orthorhombic GaW$_5$Ta$_6$ (Immm) by r2SCAN -> R(450 nm) 51 %, R(550 nm) 55 %, R(633 nm) 59 %, R(650 nm) 59 %
monoclinic PuY$_2$Rb$_3$O$_6$ (C2/m) by r2SCAN+U -> average volume of rubidium atoms by Bader partitioning 23.4 Å³, average volume of yttrium atoms by Bader partitioning 12.9 Å³, average volume of plutonium atoms by Bader partitioning 18.8 Å³, average volume of oxygen atoms by Bader partitioning 16.0 Å³
inverse perovskite PbBa$_3$O by r2SCAN+rVV10 -> elastic tensor component C$_{11}$ 77.4 GPa, elastic tensor component C$_{12}$ 22.9 GPa, elastic tensor component C$_{44}$ 29.3 GPa
ScZrGe (P4/nmm) by r2SCAN -> mean interband ε″ (800–2500 nm) 27
orthorhombic Sn$_2$NiSr (Pnma) by r2SCAN -> electron occupation of the 3d subshell per nickel atom 9.0, normalized first moment of the occupied Ni 3d projected density of states about E$_F$ -1.76 eV, electron occupation of the 5s subshell per tin atom 1.6, normalized first moment of the occupied Sn 5s projected density of states about E$_F$ -7.36 eV, electron occupation of the 5p subshell per tin atom 3.1, normalized first moment of the occupied Sn 5p projected density of states about E$_F$ -2.49 eV
CaCuSi4O10 (P4/ncc) by r2SCAN -> m(Cu) 0.71 μB
tetragonal ZnCuLa$_2$ (P4/mmm) by r2SCAN -> ε″ (interband, 0.5 eV) 57, ε″ (interband, 0.75 eV) 34, ε″ (interband, 1 eV) 25, ε″ (interband, 1.25 eV) 24, ε″ (interband, 1.5 eV) 23, ε″ (interband, 2 eV) 20
triclinic ordered GeSe$_{0.75}$S$_{0.25}$ (P$\bar{1}$) by r2SCAN with spin–orbit coupling -> spin-orbit-induced spin splitting in the valence band 0.00 meV, spin-splitting coefficient α$_{VB}$ 0.00 eV Å, magnitude of the conduction-band spin splitting 0.00 meV, conduction-band spin-splitting constant α 0.00 eV Å
monoclinic Zr$_2$Sc$_3$ (C2/m) by r2SCAN -> elastic tensor component C$_{44}$ 31.3 GPa, elastic tensor component C$_{55}$ 35.6 GPa, elastic tensor component C$_{66}$ 35.9 GPa, elastic tensor component C$_{15}$ -2.0 GPa, elastic tensor component C$_{25}$ -4.1 GPa, elastic tensor component C$_{35}$ 0.3 GPa
SrAg2Sn2 (I4/mmm) by r2SCAN -> average volume of strontium atoms by Bader partitioning 21.1 Å³, average volume of silver atoms by Bader partitioning 24.1 Å³, average volume of tin atoms by Bader partitioning 29.6 Å³
Ba2Cu3F12 (P-1) by r2SCAN -> hydrostatic pressure coefficient of the energy gap -7.6 meV/GPa, calculated ∂E$_g$/∂(ln V) 0.47 eV, calculated volume deformation potential of the minimum direct band gap 0.51 eV, d ln M/d ln V -0.04, bulk modulus B 61.5 GPa
monoclinic BiBr$_2$Cl (C2/m) by r2SCAN+rVV10 -> bismuth electric field gradient (V$_{zz}$) -6.23 ×10²¹ V/m², EFG asymmetry parameter η at the Bi site 0.48, Bi quadrupolar coupling magnitude 63.5 MHz, highest Bi NQR frequency 10.4 MHz, bromine electric field gradient (V$_{zz}$) -24.4 ×10²¹ V/m², EFG asymmetry parameter η at the Br site 0.02